Q: What does LAK on r2SCAN geometries give for a Zn atom (bonded to 4 O; 2.72 Å from the defect) at interstitial H (charge -1; as H on metal; nearest metals Zn at 1.8 Å, In at 1.9 Å, Ga at 2.6 Å, Zn at 2.7 Å and Ga at 3.4 Å) in low-density non-crystalline InGaZnO$_{4}$ (mass density 5.53 g/cm³) (remark: such values missed their lab check; a learned potential made the glass; usually not the lowest form at this charge)?
A: The quadrupole coupling C_Q of ⁶⁷Zn is -12.4 MHz.